Calculated properties

With r2SCAN+rVV10, we obtain for the band of the S-H stretch of weakly hydrogen-bonded SH bonded to Ge (one mode per cell) at the reacting site before the step S-H* + HfCl4 → S-HfCl3* + HCl on SH/H-terminated Ge(100)-(2×1) (one of each per dimer, all SH on the same side of the dimer row) (lateral cell size 1.3 nm²) (remark: rough for a hydrogen-bonded group) a fundamental frequency in the Morse oscillator model of 2451 cm⁻¹.
Calculations on the band of the O-H stretch of weakly hydrogen-bonded OH bonded to Si (the higher in wavenumber of 2 such; one mode per cell) at the reacting site before the step Hf-O-H* + AlMe3 → Hf-O-AlMe2* + CH4 (earlier: HfCl4 binds at O-H and loses Cl as HCl, then H2O replaces the grafted group's Cl with OH, releasing HCl (three times)) on α-cristobalite SiO2(101) with a single-silanol density of 4.9 nm⁻² (lateral cell size 1.6 nm²) with r2SCAN+rVV10 (remark: such values missed their lab check in r2SCAN+rVV10; rough for a hydrogen-bonded group) yield a fundamental frequency in the Morse oscillator model of 3586 cm⁻¹.
With r2SCAN+rVV10, we obtain for the band of the O-H stretch of weakly hydrogen-bonded OH bonded to Ga (one mode per cell) at the reacting site before the step O-H* + O-ZnEt* → (O)2Zn* + C2H6 (earlier: ZnEt2 binds at O-H and loses Et as C2H6) on amorphous InGaZnO4 surface with 6.9 OH groups per nm² (lateral cell size 1.2 nm²) (remark: such values missed their lab check in r2SCAN+rVV10; one small patch, and a learned potential made the glass; rough for a hydrogen-bonded group) a fundamental frequency in the Morse oscillator model of 3495 cm⁻¹.